DFT results

Within DFT (r2SCAN), neodymium palladium germanide (Nd<sub>2</sub>Pd<sub>5</sub>Ge<sub>2</sub>) (space group P4/mmm) (remark: 4f moments left out) is found to have a net magnetization of 0.0 Bohr magnetons per atom.